Within r2SCAN, Nb5Mo4Zn (P4/mmm) is found to have a mean Bader basin volume (Nb) of 15.3 Å³, a mean Bader basin volume (Mo) of 18.4 Å³ and a mean Bader basin volume (Zn) of 15.5 Å³.